A Zn atom (bonded to 5 O; 2.53 Å from the defect) at an O vacancy holding two H (charge +2; as one H on metal and a hydroxyl; the missing O was bonded to 2 In and 1 Ga; nearest metals Ga at 1.8 Å, In at 2.4 Å, Zn at 2.9 Å, In at 3.0 Å and In at 3.7 Å) in InGaZnO4 (amorphous, quench rate = 270 K/ps) was studied in LAK on r2SCAN geometries (remark: such values missed their lab check; a learned potential made the glass), where its ⁶⁷Zn C_Q equals 12.7 MHz.